Computed values

Q: What does DFT-PBE give for ordered Mg₀.₅Zn₀.₅O (Cm)?
A: The harmonic average of the effective mass of holes over crystal directions is 0.873 m₀.

Q: What does DFT-PBE give for Bi1 Li1 O6 Sn2 (P4/mmm) (remark: doubtful)?
A: The harmonic average of the effective mass of holes over crystal directions is 1.636 m₀.